{"compound": "Ba2NbO6Tl(10-14) surface", "space_group": "R-3", "method": "DFT (r2SCAN)", "E_surf [J m-2]": 1.02}
{"compound": "CaCu2GeSnTe4(10-14) surface", "space_group": "R3m", "method": "r2SCAN+rVV10", "E_surf [J m-2]": 0.37}
{"compound": "Al6ClFK4O24Si6Tl4(211) surface", "space_group": "P23", "method": "DFT (r2SCAN)", "remark": "perhaps lowered by a distortion", "E_surf [J m-2]": 1.02}
{"compound": "Sr2BiF2", "space_group": "I4/mmm", "system": "(103) surface", "method": "r2SCAN+rVV10", "E_surf [J m-2]": 0.64}
{"compound": "BiLa2O2(311) surface", "space_group": "Cmce", "method": "r2SCAN+rVV10", "E_surf [J m-2]": 0.92}
{"compound": "GeSiTa(001) surface", "space_group": "I4mm", "method": "DFT (r2SCAN)", "E_surf [J m-2]": 1.57}
{"compound": "La3AlPo6", "space_group": "Cmc21", "system": "(131) surface", "method": "DFT (r2SCAN)", "E_surf [J m-2]": 0.40}
{"compound": "SnTi(20-21) surface", "space_group": "P63/mmc", "method": "DFT (r2SCAN)", "E_surf [J m-2]": 1.05}
{"compound": "In2OSc6(111) surface", "space_group": "Fm-3m", "method": "DFT (r2SCAN)", "E_surf [J m-2]": 1.10}
{"compound": "ReB2-type B2Ru(20-21) surface", "space_group": "P63/mmc", "method": "DFT (r2SCAN)", "E_surf [J m-2]": 2.44}
{"compound": "Ag2CdSiO4", "space_group": "I-4", "system": "(100) surface", "method": "DFT (r2SCAN)", "E_surf [J m-2]": 0.62}
{"compound": "B2NbV(113) surface", "space_group": "Amm2", "method": "DFT (r2SCAN)", "E_surf [J m-2]": 3.51}
{"compound": "BePt6RhSiTi(116) surface", "space_group": "I4mm", "method": "DFT (r2SCAN)", "E_surf [J m-2]": 2.04}
{"compound": "Au3BrCs2(10-13) surface", "space_group": "P-3m1", "method": "r2SCAN+rVV10", "remark": "perhaps lowered by a distortion", "E_surf [J m-2]": 0.43}
{"compound": "Sr2Te7O16", "space_group": "C2", "system": "(110) surface", "method": "DFT (r2SCAN)", "E_surf [J m-2]": 0.46}
{"compound": "Ir2O6PbSn(0001) surface", "space_group": "P63/m", "method": "DFT (r2SCAN)", "remark": "may be polar", "E_surf [J m-2]": 0.80}
{"compound": "Tl2SiO3", "space_group": "Cmc21", "system": "(100) surface", "method": "DFT (r2SCAN)", "E_surf [J m-2]": 0.07}
{"compound": "SrRu2As2", "space_group": "I4/mmm", "system": "(001) surface", "method": "DFT (r2SCAN)", "E_surf [J m-2]": 0.73}
{"compound": "HgMg2Se3(33-1) surface", "space_group": "Cc", "method": "r2SCAN+rVV10", "E_surf [J m-2]": 0.51}
{"compound": "AuRbZn(0001) surface", "space_group": "P-3m1", "method": "DFT (r2SCAN)", "E_surf [J m-2]": 0.26}
{"compound": "SiTe4Tl2Zn(321) surface", "space_group": "I-42m", "method": "r2SCAN+rVV10", "E_surf [J m-2]": 0.38}
{"compound": "CdZn3Se4", "space_group": "C2", "system": "(210) surface", "method": "r2SCAN+rVV10", "E_surf [J m-2]": 0.53}
{"compound": "ClF6Sb(010) surface", "space_group": "C2/m", "method": "r2SCAN+rVV10", "E_surf [J m-2]": 0.12}
{"compound": "AlN3Nb2Ti3(110) surface", "space_group": "P4/mmm", "method": "DFT (r2SCAN)", "E_surf [J m-2]": 1.71}
{"compound": "MgPtGe", "space_group": "Pnma", "system": "(210) surface", "method": "DFT (r2SCAN)", "E_surf [J m-2]": 0.90}
{"compound": "Ge10La8O13Si8(0001) surface", "space_group": "P-3m1", "method": "DFT (r2SCAN)", "E_surf [J m-2]": 0.81}
{"compound": "Sb3Se6Y(001) surface", "space_group": "Pm", "method": "DFT (r2SCAN)", "E_surf [J m-2]": 0.04}
{"compound": "Sb2SiTi5(110) surface", "space_group": "I4/mcm", "method": "DFT (r2SCAN)", "E_surf [J m-2]": 1.64}
{"compound": "CoMn3N4(101) surface", "space_group": "C2/m", "method": "DFT (r2SCAN)", "E_surf [J m-2]": 0.93}
{"compound": "I2OTh(0001) surface", "space_group": "P63/mmc", "method": "r2SCAN+rVV10", "E_surf [J m-2]": 0.13}
{"compound": "Al3Be2Mn2Rh5Se16(001) surface", "space_group": "P2", "method": "DFT (r2SCAN)", "remark": "may be polar", "E_surf [J m-2]": 0.79}
{"compound": "BCu2InS4(101) surface", "space_group": "I-4", "method": "DFT (r2SCAN)", "E_surf [J m-2]": 0.38}